PBEsol run on WPt2 in C2/m, no. 12 finished: atomic volume = 14.9 Å³/atom
PET-MAD-S 1.6 (machine-learned potential) run on Hf2Zr2GaSi in C2 finished: atomic volume = 19.6 Å³/atom
r²SCAN run on Rb2Li2Zn2Te3S in C2 finished: atomic volume = 28.1 Å³/atom
r²SCAN+SOC run on VPtGa in I4mm, no. 107 finished: atomic volume = 14.1 Å³/atom
PBEsol run on FeCoB2 in Pmc21, no. 26 finished: atomic volume = 7.6 Å³/atom
r²SCAN run on Mo3Cr in P4/mmm, no. 123 finished: atomic volume = 14.6 Å³/atom
MEAM (force field) run on Pd5Ni4 in Immm, no. 71 finished: atomic volume = 13.3 Å³/atom
r²SCAN run on ordered Na0.5Li0.5BeAs in P-3m1, no. 164 finished: atomic volume = 17.1 Å³/atom
EAM (force field) run on Pd3Ag4 in Immm, no. 71 finished: atomic volume = 15.9 Å³/atom
MACE-MPA-0 (machine-learned potential) run on Cs2Ga2As2O in C2/m, no. 12 finished: atomic volume = 27.9 Å³/atom
HSE06 run on YAgS2 in P3m1, no. 156 finished: atomic volume = 23.5 Å³/atom
PBEsol run on BaSr2Ga2Si2 in Immm, no. 71 finished: atomic volume = 27.3 Å³/atom